Calculated properties

| compound | space group | method | modulus of elasticity in shear [GPa] | Young's modulus [GPa] | Poisson ratio (ν) | mass density [g/cc] | bulk modulus −V(∂P/∂V) [GPa] | A^U |
|---|---|---|---|---|---|---|---|---|
| La3PdZn3 | Imm2 | r2SCAN | 9.3 | 26.2 | 0.41 | 6.77 | 44.5 | 6.0 |
| BaPd2Pt | R-3m | r2SCAN | 27.3 | 75.4 | 0.38 | 11.1 | 102 | 2.0 |
| WRhPt2 | Pmmn | r2SCAN | 109 | 292 | 0.34 | 19 | 307 | 0.76 |
| Sc5Re2C7 | Cmmm | r2SCAN | 118 | 292 | 0.24 | 6.63 | 189 | 0.45 |
| BaLaN7Si4 | P6_3mc | r2SCAN | 83.8 | 215 | 0.28 | 4.84 | 165 | 0.08 |
| AlCu4Ga3Se8 | P1 | r2SCAN | 32.1 | 83.5 | 0.30 | 5.35 | 70.3 | 0.78 |
| MgVZn6 | P4/mmm | r2SCAN | 43.7 | 112 | 0.28 | 6.54 | 86.3 | 1.7 |
| NbYZr2 | P4/mmm | r2SCAN | 27.6 | 73.8 | 0.34 | 6.28 | 75.8 | 0.61 |
| pyrochlore praseodymium ruthenate | - | r2SCAN | 82.8 | 218 | 0.32 | 6.96 | 197 | 0.03 |
| Ag3P2O7 | Imma | r2SCAN | 19.5 | 53.5 | 0.37 | 4.85 | 60.4 | 1.4 |
| TaIr2Ge2 | Pnnm | r2SCAN | 121 | 309 | 0.27 | 15.1 | 224 | 0.11 |
| AgLa2Ni3Si4 | P-4m2 | r2SCAN | 67.7 | 172 | 0.27 | 6.62 | 124 | 0.34 |
| Ag2F8Si | C2/m | r2SCAN | 14.2 | 39.0 | 0.37 | 4.70 | 47.8 | 8.9 |
| Mn3O24P6W | R3 | r2SCAN+U | 57.1 | 136 | 0.19 | 3.66 | 72.9 | 0.50 |
| Ir2MgTi | Fm-3m | r2SCAN | 126 | 317 | 0.25 | 13 | 215 | 0.02 |
| BaSrPtGe | R3m | r2SCAN+rVV10 | 8.9 | 23.6 | 0.33 | 5.74 | 19.9 | 6.3 |